Computed values

Crystal; Symmetry; Functional; Result
ScAg7Zn5; Imm2; r2SCAN; "Sc 3d electron count per atom (filled states) 1.9; band center ε_3d − EF of occupied Sc states -1.65 eV; Ag 4d electron count per atom (filled states) 9.9; band center ε_4d − EF of occupied Ag states -5.13 eV; Zn 3d electron count per atom (filled states) 10; band center ε_3d − EF of occupied Zn states -7.73 eV"
MgHg2CdTe4; I-42m, tetragonal; r²SCAN+rVV10 shifted to the HSE06 gap; "static index of refraction (electronic only) 2.89; electronic part of the relative permittivity (εel) 8.38; 589 nm refractive index 3.32; optical anisotropy Δn in the long-wavelength limit 0.022; Δn at 589 nm 0.037; photon energy hν at the 1 per micron onset of direct absorption 1.15 eV"
Pd2PtAg5; Pbam, orthorhombic; r2SCAN; calculated SOC-corrected band gap 0.00 eV
K2ZrI2Br4; C2/m, monoclinic; r²SCAN+rVV10 shifted to the HSE06 gap; "static index of refraction (electronic only) 1.98; electronic part of the relative permittivity (εel) 3.93; 589 nm refractive index 2.09; optical anisotropy Δn in the long-wavelength limit 0.085; Δn at 589 nm 0.129; νd 11"
Ba2PtCu6Ga; R-3m; r2SCAN; "principal EFG component Vzz at the Ba site -4.71 ×10²¹ V/m²; quadrupole asymmetry parameter for barium 0.00; Ba quadrupolar coupling constant CQ (absolute value) 26.9 MHz; highest nuclear quadrupole resonance frequency of barium 13.4 MHz; principal EFG component Vzz at the Cu site -5.70 ×10²¹ V/m²; quadrupole asymmetry parameter for copper 0.45"
AsF5; I4/m; r²SCAN+rVV10; "bulk/shear modulus ratio 1.29; longitudinal sound velocity vL 3.83 km/s; sound velocity vT (shear mode) 2.36 km/s; Debye sound velocity vD 2.61 km/s; Debye temperature TD 338 K; minimum phonon thermal conductivity 0.90 W/m-K"
ScPt5Al2; I4/mmm, tetragonal; r2SCAN; "wavelength of the dip in R(λ) 650 nm; reflectance at the local minimum of the reflection spectrum 49 %"
potassium trisulfide (K2S3); Cmc21, orthorhombic; r²SCAN+rVV10; "DOS effective mass md* of the conduction band 0.96 mₑ; CB effective density of states at 300 K 2.4e+19 cm⁻³; ΔE to next CB 1.09 eV; hole effective mass mp* 3.6 mₑ; density-of-states mass md* for holes 5.8 mₑ; valence band effective density of states Nv at 300 K 3.5e+20 cm⁻³"